compound & theory & length of the newly formed Cu–Si bond in the first product [Å] & BO_Mayer(Cu–Si) of the new bond in product 1 & first product's Hirshfeld charge on copper [e] & length of the newly formed H–I bond in the second product [Å] & Mayer bond index for the H-I bond formed in the second product \\
\hline
gas-phase silylation reaction CuI + SiH$_{4}$ → Cu(SiH$_{3}$) + HI & ωB97X-D3(BJ) & 2.25 & 1.07 & 0.23 & 1.61 & 0.99 \\